{"formula": "SrMgAgZn", "sg": "R3m", "xc": "AM05", "volume per atom [Å3/atom]": 25.4}
{"formula": "TaV3Pt4Al4", "sg": "P-43m", "xc": "BEEF-vdW", "volume per atom [Å3/atom]": 17.6}
{"formula": "Pt2Ni2CuRu3", "sg": "Fmmm, No. 69", "case": "+2% (001) biaxial strain", "xc": "HSE", "volume per atom [Å3/atom]": 13.2}
{"formula": "LuZrTi2P2", "sg": "I4mm, No. 107", "case": "+1.5% (001) biaxial strain", "xc": "r²SCAN", "volume per atom [Å3/atom]": 17.4}
{"formula": "CaAu4ZnIn", "sg": "I-4m2, No. 119", "xc": "DFT-LDA", "volume per atom [Å3/atom]": 18.3}
{"formula": "Nb5Cr", "sg": "Cmmm, No. 65", "xc": "GGA-PBEsol", "volume per atom [Å3/atom]": 16.5}
{"formula": "Sr2WMoO8", "sg": "I-4", "xc": "HSE", "volume per atom [Å3/atom]": 14.8}
{"formula": "Y2ScInN4", "sg": "P4/mmm", "case": "+3% biaxial strain in the (001) plane", "xc": "optB86b-vdW", "volume per atom [Å3/atom]": 14.0}
{"formula": "Ba2CrSbO6", "sg": "Fm-3m", "case": "-0.75% biaxial strain in the (111) plane", "xc": "HSE", "volume per atom [Å3/atom]": 12.8}
{"formula": "GaSF", "sg": "R3m, No. 160", "case": "at p = 6 GPa", "xc": "HSE06+D3", "volume per atom [Å3/atom]": 17.0}
{"formula": "ZrVW4", "sg": "F-43m", "xc": "r²SCAN", "volume per atom [Å3/atom]": 17.5}
{"formula": "CdZnGe2Sb4", "sg": "I-4, No. 82", "xc": "DFT-LDA", "volume per atom [Å3/atom]": 28.7}